First-principles data

DFT (PBE) gives rhombohedral In2PSb in R3m a lowest optical phonon at the zone centre (negative if imaginary) of 43.86 cm⁻¹.